When a substitutional platinum impurity in germanium (experimental lattice parameters, q = -1, S = 1/2, approximately Cs symmetry) is calculated with HSE06 (remark: sensitive to the k-mesh), the net spin on all the Ge atoms is 0.75 electrons and the net spin on all the Pt atoms is 0.25 electrons.